MnCo5Al6 (100) surface (Cmmm, orthorhombic), top layer MnCo5Al6, then MnCo5Al6 by r2SCAN meta-GGA -> outer atoms move out from slab middle (Mn) 0.35 Å
delafossite AgAlO2 (01-15) surface (R-3m, rhombohedral), top layer half a layer of Ag, then O by r2SCAN meta-GGA -> outer atoms move out from slab middle (Ag) -0.15 Å
Na2S2O7 (P-1), (010) surface, ending in O over O and Na by r2SCAN meta-GGA -> outer atoms move out from slab middle (O) -0.16 Å
pyrite-type PbO2 (Pa-3), (111) surface, ending in 3 O over Pb4O2 by r2SCAN meta-GGA -> outer atoms move out from slab middle (O) 0.08 Å
GaGeO3 (10-10) surface (P-31m, trigonal), top layer GaO2, then Ge2O2 by r2SCAN meta-GGA -> outer atoms move out from slab middle (Ga) -0.20 Å, outer atoms move out from slab middle (O) 0.06 Å
BaCaSiS4 (001) surface (P21/m, monoclinic), top layer Ba, then S by r2SCAN+rVV10 -> outer atoms move out from slab middle (Ba) -0.30 Å
ScTe (10-10) surface (P63/mmc, hexagonal), top layer Te (out of Sc2Te), then 2 Sc (out of Sc2Te) and 2 Te by r2SCAN meta-GGA -> outer atoms move out from slab middle (Te) -0.12 Å
ordered In0.2Al0.8Sb (010) surface (Imm2, orthorhombic), top layer AlSb, then AlSb and InSb by r2SCAN+rVV10 -> outer atoms move out from slab middle (Sb) 0.22 Å, outer atoms move out from slab middle (Al) -0.58 Å